Simulation summary

monoclinic BaMn2O4 in P2_1/m; r2SCAN; volume 14 Å³ per atom
trigonal lutetium oxysulphide in P-3m1; r2SCAN; electrons' distance to the next band at their edge 2.65 eV; holes' least distance to the next band, among the states near their edge 0.00 eV; hole mass in the lightest direction 0.69 mₑ; hole mass in the heaviest direction 7.26 mₑ; distance from the holes' edge to the other spin's 0.00 eV; holes' distance to the next band at their edge 0.00 eV
CoCu3Al4 in P4/mmm; r2SCAN; volume 12 Å³ per atom
LaAg2Sb2 in Cmcm, (150) surface; r2SCAN+rVV10; work function 3.9 eV
orthorhombic ZnInAsTe in Pmn2_1; r2SCAN+rVV10; magnetic moment 0.0 μB per atom
cubic magnesium hexaboride in Pm-3m; r2SCAN; computed band gap 0.3 eV
Ti3ZnC2 in P63/mmc; r2SCAN with the coupling to phonons; Sommerfeld coefficient γ in r2SCAN, with any correction for spin-orbit coupling 5.78 mJ/(mol K²)
triclinic RbSnS3 in P-1; r2SCAN+rVV10; bulk modulus 21 GPa
rhombohedral rubidium bromate in R3m; G₀W₀@r2SCAN, before the exciton; computed band gap by G0W0, before the exciton 7.02 eV
tetragonal CdBeTe2 in I-42d, temperature: 300, mass of: Cd, mass: 24.3; Boltzmann equation in the hybrid HSE06, with Cd's mass set to 24.3; mean lattice thermal conductivity at 300 K by the Boltzmann equation in HSE06, with one element's mass changed 14.45 W/(m K); lattice thermal conductivity in its best direction at 300 K by the Boltzmann equation in HSE06, with one element's mass changed 15.20 W/(m K); lattice thermal conductivity in its worst direction at 300 K by the Boltzmann equation in HSE06, with one element's mass changed 12.94 W/(m K); ratio of the best direction's lattice thermal conductivity to the worst's at 300 K by the Boltzmann equation in HSE06, with one element's mass changed 1.18; mean lattice thermal conductivity with one isotope of each element at 300 K by the Boltzmann equation in HSE06, with one element's mass changed 16.05 W/(m K); mean width of the phonons, as a share of their frequency, at 300 K by the Boltzmann equation in HSE06, with one element's mass changed 0.60 %
orthorhombic Ni2Mn3O8 in Pmn2_1; HSE06, on the structure from r2SCAN+U, of the electrons alone, at long wavelengths; refractive index 2.479; birefringence 0.398
tetragonal Y4Co3Ga16 in P4/mmm; r2SCAN; density 6.95 g/cm³; energy above competing phases -10 meV/atom; cohesive energy 3.82 eV/atom; states at Fermi level 0.16 per eV per atom
trigonal Co2Ga3 in P-3m1; r2SCAN; bulk modulus 141 GPa
ScHf5N6 in C2/m; r2SCAN; volume 12 Å³ per atom
tetragonal La2Sc2O in P4/mmm; r2SCAN+rVV10; magnetic moment 0.0 μB per atom
(0001)-oriented hexagonal Sr3Ir(CN)3 surface in P6_3/m; r2SCAN; surface energy 0.7 J/m²
WRh6Sn in P4/mmm; Ziman's formula (on r2SCAN's electron-phonon coupling, with PBEsol's spin-orbit correction); rise of the phonon-limited resistivity with temperature at 300 K in r2SCAN, with any correction for spin-orbit coupling 0.365 % per K
orthorhombic LiNd2S3 in Immm; r2SCAN; volume 23 Å³ per atom
monoclinic ZnSnSbAs in Cc; HSE06; computed band gap 0.5 eV
rhombohedral gallium monosulfide in R-3m; a calculation of effective masses (r2SCAN on HSE06+D3's structure, without spin-orbit coupling); distance from the electrons' edge to the other spin's 0.00 eV; electrons' distance to the next band at their edge 0.98 eV; holes' least distance to the next band, among the states near their edge 1.62 eV; hole mass in the lightest direction 0.19 mₑ; hole mass in the heaviest direction 1.92 mₑ; distance from the holes' edge to the other spin's 0.00 eV
orthorhombic Li2Pr2Ge3 in Cmcm, gap: HSE06; an index that was given by hand (remark: with an index that was given by hand); mask's difference in best focus between two pitches 12.4 nm; thickness for an optical density of 3 at 193 nm 75 nm; contrast of the mask's dense lines 94.6 %; film's refractive index n at 193 nm 1.08; film's extinction coefficient k at 193 nm 1.50
monoclinic BaCu3Ge2 in C2/m; r2SCAN; formation energy -0.3 eV per atom
orthorhombic CdZn2Te3 in Imm2; r2SCAN+rVV10; shear modulus 20 GPa; Young's modulus 54 GPa
Lu3CuO6 in P-1; r2SCAN+U; formation energy -3.1 eV per atom